Calculated properties

When Mo-for-Se substitution in a freestanding 2H-phase WSe2 monolayer is calculated with r2SCAN+rVV10 (remark: not checked against measurements), the formation energy when neutral (from bcc Mo and solid Se) is 5.23 eV.
When substitutional CH on the S site in a freestanding 2H-WS2 monolayer is calculated with r2SCAN+rVV10 (remark: a carrier spreads over the cell; a lower bound, as the guest's own compounds aren't counted; not checked against measurements), the E_f(q=0) under W-rich conditions with graphite and H2 gas as the C and H references is 1.29 eV and the E_f(q=0) under S-rich conditions with graphite and H2 gas as the C and H references is 2.56 eV.